Computed values

Task: estimate the r2SCAN meta-GGA result for Al₈CuSc₂ in P4/mmm.
Answer: bulk elastic modulus 95 GPa